Calculated properties

We ran PBE on Al2Cu in P4/mmm (at 9 GPa) and found that its electronic DOS in a window of about ±0.2 eV centered on the Fermi energy is 0.264 states/eV per atom.